DFT results

intermetallic Sr2IrAl (space group R3m, No. 160); r²SCAN+rVV10; current spin polarization P (majority minus minority) 0.00 %; root mean square Fermi velocity 4.82 10⁵ m/s; minimum plasma frequency over all directions 2.86 eV; ρλ 21.9 10⁻¹⁶ Ω m²; ρλ along the best axis 20.1 10⁻¹⁶ Ω m²; (ρλ)_max (worst axis) 26.8 10⁻¹⁶ Ω m²
YRu2 (space group Fd-3m); DFT (r2SCAN); current spin polarization P (majority minus minority) -28 %; minimum plasma frequency over all directions 3.88 eV; free-carrier plasma frequency along the direction where it is highest 3.88 eV; ρλ 12.8 10⁻¹⁶ Ω m²; ρλ along the best axis 12.8 10⁻¹⁶ Ω m²; (ρλ)_max (worst axis) 12.8 10⁻¹⁶ Ω m²
Sn2SbAs3 (space group Imm2, No. 44); r²SCAN+rVV10; current spin polarization P (majority minus minority) 0.00 %; root mean square Fermi velocity 11.93 10⁵ m/s; minimum plasma frequency over all directions 2.63 eV; ρλ 12.6 10⁻¹⁶ Ω m²; ρλ along the best axis 8.9 10⁻¹⁶ Ω m²; (ρλ)_max (worst axis) 73.1 10⁻¹⁶ Ω m²
hafnium silicide Hf2Si3 (space group I-4m2, No. 119); r²SCAN+rVV10; current spin polarization P (majority minus minority) 0.00 %; root mean square Fermi velocity 4.56 10⁵ m/s; minimum plasma frequency over all directions 2.11 eV; ρλ 29.2 10⁻¹⁶ Ω m²; ρλ along the best axis 25.0 10⁻¹⁶ Ω m²; (ρλ)_max (worst axis) 44.3 10⁻¹⁶ Ω m²
Y3SbTe2 (space group Immm, No. 71); r²SCAN+rVV10; current spin polarization P (majority minus minority) 0.00 %; root mean square Fermi velocity 7.22 10⁵ m/s; minimum plasma frequency over all directions 4.32 eV; ρλ 16.8 10⁻¹⁶ Ω m²; ρλ along the best axis 15.2 10⁻¹⁶ Ω m²; (ρλ)_max (worst axis) 18.7 10⁻¹⁶ Ω m²
Ni3Zn2Ga (space group P-3m1); DFT (r2SCAN); current spin polarization P (majority minus minority) 0.00 %; minimum plasma frequency over all directions 6.37 eV; free-carrier plasma frequency along the direction where it is highest 6.55 eV; ρλ 7.2 10⁻¹⁶ Ω m²; ρλ along the best axis 7.0 10⁻¹⁶ Ω m²; (ρλ)_max (worst axis) 7.6 10⁻¹⁶ Ω m²
tungsten manganese boride W2MnB2 (space group P4/mbm, No. 127); DFT (r2SCAN); current spin polarization P (majority minus minority) 0.00 %; minimum plasma frequency over all directions 3.66 eV; free-carrier plasma frequency along the direction where it is highest 4.28 eV; ρλ 15.3 10⁻¹⁶ Ω m²; ρλ along the best axis 14.3 10⁻¹⁶ Ω m²; (ρλ)_max (worst axis) 17.6 10⁻¹⁶ Ω m²
yttrium beryllium silicide YBeSi2 (space group Cmcm, No. 63); r²SCAN+rVV10; current spin polarization P (majority minus minority) 0.00 %; root mean square Fermi velocity 7.12 10⁵ m/s; minimum plasma frequency over all directions 2.84 eV; ρλ 15.1 10⁻¹⁶ Ω m²; ρλ along the best axis 9.7 10⁻¹⁶ Ω m²; (ρλ)_max (worst axis) 44.0 10⁻¹⁶ Ω m²
Ag3Sn (space group Fm-3m); DFT (r2SCAN); current spin polarization P (majority minus minority) 0.00 %; minimum plasma frequency over all directions 6.71 eV; free-carrier plasma frequency along the direction where it is highest 6.71 eV; ρλ 13.5 10⁻¹⁶ Ω m²; ρλ along the best axis 13.5 10⁻¹⁶ Ω m²; (ρλ)_max (worst axis) 13.5 10⁻¹⁶ Ω m²
molybdenum silicide Mo2Si (space group I4/mcm, No. 140); DFT (r2SCAN); current spin polarization P (majority minus minority) 0.00 %; minimum plasma frequency over all directions 4.01 eV; free-carrier plasma frequency along the direction where it is highest 6.10 eV; ρλ 9.9 10⁻¹⁶ Ω m²; ρλ along the best axis 6.3 10⁻¹⁶ Ω m²; (ρλ)_max (worst axis) 13.9 10⁻¹⁶ Ω m²
antimony tetroxide (space group R32, No. 155); r²SCAN+rVV10; current spin polarization P (majority minus minority) 0.00 %; root mean square Fermi velocity 4.37 10⁵ m/s; minimum plasma frequency over all directions 1.98 eV; ρλ 56.5 10⁻¹⁶ Ω m²; ρλ along the best axis 54.5 10⁻¹⁶ Ω m²; (ρλ)_max (worst axis) 61.1 10⁻¹⁶ Ω m²